DFT results

ωB97M-V//ωB97X-D3(BJ) predicts that the gas-phase ion-pair formation e⁻ + InCl(NMe2) → In(NMe2)⁺ + Cl⁻ + e⁻ (remark: not checked against measurements) has a 0 K thermochemical limit for the reaction of 5.73 eV. LAK + Boltzmann transport with a constant mean free path gives MgCu2-type LaAl2 (relaxed using the r2SCAN functional) (remark: the same calculation in r2SCAN missed its lab check) an apparent Hall density at T = 295 K based on the magnitude of the average R_H of 1.21 ×10²² cm⁻³ and a Hall mobility per nm of mean free path at 295 K of 3.06 cm² V⁻¹ s⁻¹. r²SCAN gives substitutional Cl on the O site in amorphous In-Zn-O (In:Zn = 2:1) (O site originally coordinated by three In (2.11, 2.14, 2.16 Å) and one Zn (2.39 Å), E_F at the CBM, referenced to ½Cl2 and ½O2) (remark: a learned potential made the glass; not checked against measurements; one site in one model; in a larger cell the conduction band may take its electrons; includes a lasting rearrangement of the glass) a defect formation energy, q = -1 of 2.61 eV. ωB97X-D3(BJ) gives the prereaction complex for the ligand exchange Ni(CH2CHCH2)2(g) + Zn(C2H5)2(g) → Ni(CH2CHCH2)(C2H5)(g) + Zn(CH2CHCH2)(C2H5)(g) (spin singlet) a S_rel (298 K, 1 bar, separated reactants as zero) of -173.2 J/(mol K) and a Σq_Hirshfeld (atoms of reactant 1) of 0.15 e.